WC predicts that Mg_Pt^× in MgPtTe (F-43m) (24-atom host supercell, chemical potentials taken from the elemental phases) (remark: doubtful: it includes the strain energy of another functional's geometry) has a formation energy of 2.39 eV.
DFT-PBEsol gives a neutral Zn vacancy in TiAuZn2 (Fm-3m) (32-atom cell, from the pure elements) a formation energy of 0.63 eV.